Computed values

When orthorhombic Mg2GaPN4 [Pmn21] is calculated with r²SCAN+rVV10, the D_calc is 3.91 g/cm3, the E_hull (compound itself excluded from the hull) is 34 meV/atom and the E_coh is 4.70 eV/atom.
When Zr8Mo4O16(AsO4)(PO4)7 [P1] is calculated with HSE06, the computed min. direct gap is 4.85 eV, the computed SOC-corrected band gap is 4.83 eV, the D_calc is 3.32 g/cm3 and the E_hull (compound itself excluded from the hull) is -2 meV/atom.
We ran r2SCAN on orthorhombic Sc4BiS2 [Cmcm] and found that its degree of elongation of the equilibrium particle shape is 1.31, its flatness of the Wulff construction is 1.01, its Wulff area ratio A_{hkl}/A_total for the dominant form is 59 %, its surface energy weighted by Wulff facet area fractions is 0.857 J/m^2, its nanoparticle formation energy (size 5 nm) is -1.336 eV/atom and its sphericity of the equilibrium crystal shape is 0.88.
We ran r²SCAN, harmonic on Yb3PbO [Pm-3m] and found that its minimum optical phonon frequency at q = 0 (r2SCAN, imaginary given as negative) is 77 1/cm, its maximum Γ-point phonon frequency ω_max (r²SCAN, no non-analytic term correction) is 285 1/cm, its lowest phonon frequency at cell-doubling wave vectors from r2SCAN (negative values denote imaginary modes) is 36 1/cm, its wavenumber of the largest imaginary mode at the r²SCAN level (written as negative, 0 if absent) is 0 1/cm, its maximum phonon wavenumber at the r2SCAN level is 353 1/cm and its average phonon frequency ⟨ω⟩ calculated with r2SCAN is 130 1/cm.
When the (110) surface of Lu7Y8VO16(O2)8 [Cm] is calculated with r2SCAN (remark: may be polar), the surface energy σ is 0.9 J/m^2.
When the (1 1 2) facet of monoclinic Sm3Pd7Ga4 [C2/m] is calculated with RPBE, the C adsorption energy (RPBE) is 3.07 eV.
We ran r2SCAN on tetragonal BiCo2O6 [P42/mnm] and found that its atomic volume is 10 Å³ per atom.
We ran r2SCAN on interstitial P in Mo3Zn2N [P4132] and found that its ΔV_rel(P_i) is 24.1 Å3 and its change in total cell magnetisation on addition of one phosphorus atom is 0.00 μB.
When monoclinic YZr2N3 [C2/m] is calculated with r2SCAN, the shear modulus is 161 GPa and the Young's modulus of elasticity is 391 GPa.
When CeHf3O8 [P-1] is calculated with r2SCAN, the D_calc is 9.10 g/cm3, the E_hull (compound itself excluded from the hull) is 62 meV/atom and the E_coh is 7.53 eV/atom.
When trigonal Y3As2Te [P-3m1] (temperature: 1200) is calculated with PET-MAD, by classical dynamics, the linear thermal expansivity α averaged over 300–1200 K in MD with a foundation potential is 11.4 ppm/K.
We ran r2SCAN on Th2Fe3B6 [Cmmm] and found that its shear modulus is 134 GPa and its Young's modulus of elasticity is 320 GPa.
We ran PBEsol on hexagonal IrSb [P63/mmc] and found that its D_calc is 13.51 g/cm3, its E_hull (compound itself excluded from the hull) is 110 meV/atom and its density of states at the Fermi level is 0.49 per eV per atom.
When orthorhombic Mn5Fe [Cmmm] is calculated with r2SCAN, the atomic volume is 14 Å³ per atom.
When the (0 1 0) facet of orthorhombic V5GaC2 [Immm] is calculated with r2SCAN, the work function φ is 3.6 eV.
We ran r2SCAN on the (11-23) surface of Cu6Ge [R-3m] and found that its work function φ is 4.7 eV.
We ran r2SCAN on the (02-21) facet of rhombohedral ordered SnSe0.0625S1.9375 [R3m] and found that its surface energy σ is 0.4 J/m^2.
We ran r2SCAN on the (0 1 0) facet of orthorhombic Nd2GaTe [Cmcm] and found that its work function φ is 3.6 eV.
When cubic CaIn [Pm-3m] is calculated with r²SCAN+rVV10, the D_calc is 4.62 g/cm3, the E_coh is 3.01 eV/atom and the density of states at the Fermi level is 0.42 per eV per atom.
When tetragonal Ta2OsB2 [P4/mnc] is calculated with r2SCAN, the atomic volume is 12 Å³ per atom.
We ran HSE06 on α-Ga2O3 [R-3c] and found that its computed band gap Eg is 4.6 eV. Experimentally, it has a band gap of 5.1 eV (α, corundum).
When tetragonal SrMg9Ag2 [I41/amd] is calculated with r2SCAN, the shear modulus is 23 GPa and the Young's modulus of elasticity is 58 GPa.
We ran HSE06 on rhombohedral In6MoO12 [R-3] and found that its enthalpy of formation is -1.6 eV/atom.
When AgZnInSe3 [C2221] is calculated with HSE06, the computed band gap Eg is 1.2 eV.
We ran r²SCAN with the RPA's correction on the neutral platinum vacancy (V_Pt) in hexagonal PtPb [P63/mmc] and found that its formation energy of a neutral Pt vacancy including the random phase approximation correction is 0.98 eV.
When cubic Ir7Ga [Fm-3m] is calculated with r2SCAN, the atomic volume is 14 Å³ per atom.
We ran r2SCAN on 6H-SrIrO3 [C2/c] and found that its degree of elongation of the equilibrium particle shape is 1.26, its flatness of the Wulff construction is 1.05, its Wulff area ratio A_{hkl}/A_total for the dominant form is 18 %, its surface energy weighted by Wulff facet area fractions is 1.141 J/m^2, its nanoparticle formation energy (size 5 nm) is -1.695 eV/atom and its sphericity of the equilibrium crystal shape is 0.95.
We ran the study of doping limits (r²SCAN, against HSE06's band edges) on orthorhombic LaLuO3 and found that its n-type dopability limit below the conduction-band minimum (CBM) is 1.07 eV, its p-type dopability limit above the valence band edge is 0.68 eV and its doping limit (lesser of n-type and p-type) is 0.68 eV.
When monoclinic MoP2O7 [C2] is calculated with r²SCAN+U, the computed band gap Eg is 1.5 eV.
We ran a fit to the RPA's screening (on r²SCAN's bands) on trigonal ordered MoSe0.5S1.5 [P3m1] and found that its range-separation parameter μ is 1.37 Å⁻¹.
We ran r²SCAN+rVV10 on monoclinic Cd2Ge2As3N [C2] and found that its incompressibility is 77 GPa.
When orthorhombic YFe5Al7 [Imm2] is calculated with r²SCAN, from the Fermi surface, the ⟨ωp⟩ is 3.04 eV.